Simulation summary

## NaTl2CrCl6 (P-3m1), (10-10) surface, 6.0 Å film
r2SCAN+SOC results
maximum local spin moment: 2.947 μ_B
maximum absolute m_orb over all atomic sites: 0.019 μ_B

## (110) intermetallic Ta4WRu surface (P4/mmm), slab thickness = 6.8 Å
DFT-r2SCAN results
surface energy γ: 3.0 J/m²

## intermetallic Co2Pt6Ni (Fmmm)
DFT-r2SCAN results
unit-cell edge length a: 3.841 angstrom
unit-cell parameter b: 11.34 angstrom
c: 11.54 angstrom
calculated density: 17.81 g/cm³
mean NN distance: 2.598 angstrom
shortest nearest-neighbor distance: 2.590 angstrom

## Rb2CdCl2Br2 (I4/mmm), neutral Cu interstitial, 35-atom cell
DFT-HSE06 results
remark: doubtful
total magnetic moment per cell: 1 μ_B